Simulation summary

crystal	case	functional	remark	¹⁷O QCC (C_Q) [MHz]	quadrupole asymmetry parameter η
amorphous InGaZnO4	O atom (bonded to 2 Ga and 2 Zn; 2.63 Å from the defect) at an O vacancy (charge +2; the missing O was bonded to 1 In, 1 Ga and 2 Zn; nearest metals Zn at 1.9 Å, Ga at 2.4 Å, Zn at 2.5 Å, In at 2.6 Å and Ga at 3.4 Å)	r2SCAN	such values missed their lab check; a learned potential made the glass; includes a lasting rearrangement of the glass	4.06	0.57